Computed values

transition-state theory with Eckart tunneling on r2SCAN-D4//ωB97X-D3(BJ) run on gas-phase ligand transfer SiH2(CH3)N(CH3)2 + SiH4 → SiH3N(CH3)2 + SiH3CH3 (remark: not checked against measurements) finished: log10 of the high-pressure-limit rate constant (cm³ molecule⁻¹ s⁻¹) at 100 °C = -49.3, log10 of the high-pressure-limit rate constant (cm³ molecule⁻¹ s⁻¹) at 200 °C = -41.9, log10 of the high-pressure-limit rate constant (cm³ molecule⁻¹ s⁻¹) at 300 °C = -37.0, log10 of the high-pressure-limit rate constant (cm³ molecule⁻¹ s⁻¹) at 400 °C = -33.6
PBEsol on HSE06 geometries run on corundum (Al2O3), Zn–C complex (Zn_Al–C_Al), charge +3, spin 3/2, about C3 symmetry, nucleus: O with 4 Al at 1.83 to 2.04 Å, 2.72 Å from the atom with the most spin, mean of 3 alike (remark: a state with opposed spins is lower; the ground state is unsure) finished: a_iso(¹⁷O) = -0.81 MHz, ¹⁷O dipolar hyperfine coupling T (A∥ = a_iso + 2T) = -2.48 MHz, nuclear quadrupole coupling constant of ¹⁷O = 1.33 MHz, net unpaired spin inside the atomic Voronoi polyhedron = 0.050 electrons
binary-encounter-Bethe (BEB) theory on G0W0 levels//ωB97X-D3(BJ) run on gaseous CH3CHF, name: 1-fluoroethyl radical (remark: not checked against measurements) finished: total electron impact ionisation cross-section at 70 eV = 6.35 Å², total electron impact ionisation cross-section at 100 eV = 6.42 Å², total electron impact ionisation cross-section at 200 eV = 5.39 Å², total electron impact ionisation cross-section at 500 eV = 3.31 Å², total electron impact ionisation cross-section at 1000 eV = 2.04 Å²
r2SCAN+rVV10 run on AlN, layered hexagonal, buckling suppressed by constraint, cation-site dopants Ca (16.7%) and Zr (16.7%), epitaxially strained to the (0001) plane of the wurtzite phase at 0% biaxial strain, single Al32Ca8Zr8N48 SQS finished: unit-cell volume per cation site = 22.12 Å^3, ratio of the c to the a lattice parameter = 1.414, half the trace of the in-plane stress tensor (tensile positive) = -21.7 GPa
transition-state theory on HSE06-D3(BJ)//r2SCAN+rVV10 with a ωB97M-V cluster correction run on β-Si3N4(0001) with 6.0 NH2 and 6.0 NH per nm², reaction N-H* + Sn(tBu)(NMe2)3 → N-Sn(tBu)(NMe2)2* + HNMe2 (first ligand exchange), 1.50 nm² cell (remark: r2SCAN+rVV10 missed its lab check on barriers) finished: log10 k for the surface reaction of the adsorbed reactant (k in s⁻¹, 100 °C) = -4.2, log10 k for the surface reaction of the adsorbed reactant (k in s⁻¹, 200 °C) = -0.6, log10 k for the surface reaction of the adsorbed reactant (k in s⁻¹, 300 °C) = 1.8, log10 k for the surface reaction of the adsorbed reactant (k in s⁻¹, 400 °C) = 3.4
HSE06-D3(BJ)//r2SCAN+rVV10 run on (101)-oriented alpha-cristobalite SiO2 with a silanol number of 4.9 OH/nm2 (all single silanols), reaction Al-O-H* + SiH(NMe2)3 → Al-O-SiH(NMe2)2* + HNMe2 (next cycle's ligand exchange; following O-H* + AlMe3 → O-AlMe2* + CH4 and then O-AlMe2* + H2O → O-AlMe(OH)* + CH4 and then O-AlMe(OH)* + H2O → O-Al(OH)2* + CH4; the grafted Al is bonded to one O and one OH of the surface), in-plane supercell area of 1.63 nm² (remark: not checked against measurements; the starting surface has a lower form) finished: E_ads before reaction (negative = bound) = -1.12 eV, overall reaction energy ΔE (isolated reactants → isolated products) = -0.95 eV, ΔE from infinitely separated reactants to infinitely separated products for the best of the sites tested = -1.48 eV, energy of the adsorbed products relative to the separated reactants, prior to desorption = -1.36 eV, desorption energy E_des of the gaseous product = 0.41 eV
RPBE//r2SCAN+rVV10 run on hydroxylated m-HfO2(-111), OH_t = 2.3 nm⁻² and OH_br = 2.3 nm⁻² (t = terminal, br = bridging), reaction O-H* + Sb(NMe2)3 → O-Sb(NMe2)2* + HNMe2 (first ligand exchange), A = 1.31 nm² per surface cell (remark: r2SCAN+rVV10 missed its lab check on barriers; the barrier may be largely the molecule's release from another site) finished: ΔE‡ (from the adsorbed state) = 0.17 eV, TS energy vs. separated reactants = 0.61 eV, activation energy of the reverse reaction starting from the adsorbed products = 0.43 eV, effective energy barrier including the desorption step (largest climb from any state to any later state) = 0.61 eV
HSE06 on r2SCAN geometries run on In-Ga-O in the amorphous phase (In:Ga at. ratio 1:1), O atom (bonded to 2 In and 1 Ga; 3.82 Å from the defect) at interstitial H (charge +1; as a hydroxyl; nearest metals Ga at 2.4 Å, In at 2.6 Å, In at 2.6 Å, In at 2.7 Å and In at 2.9 Å) (remark: such values missed their lab check; a learned potential made the glass) finished: ¹⁷O NMR quadrupolar coupling parameter C_Q = 3.98 MHz
HSE06 on r2SCAN geometries run on amorphous In-Ga-Zn oxide (In:Ga:Zn = 1:3:6), Ga atom (bonded to 4 O at 1.81 to 1.94 Å), defect-free, quenched sample 6 (remark: such values missed their lab check; a learned potential made the glass) finished: quadrupole interaction constant C_Q of the ⁷¹Ga nucleus = 19.5 MHz
rev-vdW-DF2 run on (NH2 + H)/GaN(10-10) at full coverage (one NH2 atop each surface Ga, one H atop each surface N), band of the rock of NH2 bonded to Ga (mixed with the wag of NH2 bonded to Ga and Hf; twist of NH2 bonded to Ga and Hf; the higher in wavenumber of 2 such; one mode per cell) at the reacting site after the step N-H* + HfCl4 → N-HfCl3* + HCl, in-plane cell area of 1.0 nm² (remark: the product may have lower forms) finished: harmonic wavenumber = 926 cm⁻¹
r2SCAN + T-matrix and Boltzmann transport run on 4H-SiC (space group P63mc), Ru on Si's site, 4H polytype, hexagonal (h) Si site, charge +1, 1 unpaired electron, no free-carrier scattering, 1e20 defects/cm³, averaged over directions (remark: this method missed its lab check on dopants that give free carriers; the defect's scattering is probably a little low; leaves out scattering by the defect's spin or reorientation; rough, as its electronic state depends on the k-points; sensitive to a small gap between the defect's levels) finished: lattice thermal conductivity reduction at room temperature = 61 %, defect-induced thermal resistivity at room temperature = 3.7 m K/kW
binary-encounter-Bethe (BEB) theory on Hartree-Fock orbitals with an ωB97M-V threshold run on gaseous Cr(CO)5(N2), name: pentacarbonyl(dinitrogen)chromium (remark: not checked against measurements; its ionization threshold is unsure) finished: total electron impact ionisation cross-section at 8 eV = 0.0172 Å², total electron impact ionisation cross-section at 10 eV = 0.506 Å², total electron impact ionisation cross-section at 12 eV = 1.07 Å², total electron impact ionisation cross-section at 15 eV = 1.81 Å², total electron impact ionisation cross-section at 20 eV = 3.92 Å², total electron impact ionisation cross-section at 30 eV = 9.70 Å²
HSE06 on r2SCAN geometries run on In-Zn-O in the amorphous phase (In:Zn at. ratio 1:3), O atom (bonded to 4 Zn; 2.41 Å from the defect) at interstitial H (charge -1; as a hydroxyl; nearest metals Zn at 2.4 Å, Zn at 2.4 Å, Zn at 2.7 Å, Zn at 2.8 Å and Zn at 2.9 Å) (remark: such values missed their lab check; a learned potential made the glass; it may ionize in a larger cell; metals trap two of the electrons, and in HSE06 such forms are almost never as stable as charge +1; includes a lasting rearrangement of the glass) finished: ¹⁷O NMR quadrupolar coupling parameter C_Q = -1.63 MHz
HSE run on an O vacancy with added H and F near the interface of SiO2 on Si0.75Ge0.25(001) strained to Si, 0.3 Å into the Si0.75Ge0.25 from interface 1 (remark: one site in one model; a metastable level; this method missed its lab check) finished: (+2/+1) charge transition level above the VBM of Si0.75Ge0.25 = 0.51 eV
rev-vdW-DF2 run on the reaction Ir(Me-amd)(CO)2* → Ir(CO)2* + Me-amd* on Ir(111) precovered with 23.0 B per nm², 1.61 nm² cell, Me-amd: N,N'-dimethylacetamidinate (remark: this method missed its lab check on clean surfaces' barriers; the layer has a lower arrangement that the search missed; the barrier may be far too high, as the path may not begin at the reactant's lowest pose; the search may have missed a lower arrangement of the layer; DFT didn't follow the whole path; it binds differently on the clean surface) finished: difference in gas-referenced transition-state energy between the covered and clean surfaces (covered − clean) = 1.09 eV
r²SCAN run on amorphous InGaZnO4, Zn atom (neighbours O at 1.96, 2.08 and 2.12 Å; H at 1.62 Å; nearest metal Zn at 2.88 Å; 1.62 Å from the defect) at an O vacancy with one H 4.0 Å away (charge -1; as H on metal; the missing O was bonded to 1 In, 1 Ga and 1 Zn; the metals nearest to the vacant site are Ga at 1.4 Å, In at 1.7 Å, Zn at 2.2 Å, Zn at 3.3 Å and In at 3.5 Å) (remark: not checked against measurements; a learned potential made the glass; metals trap two of the electrons, and in HSE06 such forms are almost never as stable as charge +1; without the cell's charged background, about 0.2 eV higher per unit of positive charge; with the core hole its sign may differ) finished: ΔE_B(Zn 1s, initial state) with respect to the pristine-film Zn average = 0.46 eV, initial-state zinc 1s core-electron binding energy minus that of the same atom without the defect = 0.56 eV